First-principles data

SiGe (space group P1)
functional: AM05
remark: doubtful: it includes the strain energy of another functional's geometry
alloy formation energy referenced to the R-3 phases of germanium and silicon: 17.98 meV per atom

ordered Si0.875Ge0.125 (space group R3)
functional: AM05
remark: doubtful: it includes the strain energy of another functional's geometry
alloy formation energy referenced to the R-3 phases of germanium and silicon: 6.473 meV per atom